Computed values

* Li2BaMgP2O8 (space group P-3): revPBE+D3(BJ) (remark: doubtful: it includes the strain energy of another functional's geometry) ΔEf -2.59 eV/atom
* TiReS3Se (space group P3m1): DFT-LDA (remark: doubtful) ΔEf -0.97 eV/atom
* indium gallium antimonide (In4Ga3Sb7) (space group R3m), R3m ordering, 14% unlike pairs: PET-OMAD-S (machine-learned potential) ΔEf -0.08 eV/atom
* Al7As6Sb (space group I-4m2): r²SCAN (remark: doubtful: it includes the strain energy of another functional's geometry) ΔEf -0.56 eV/atom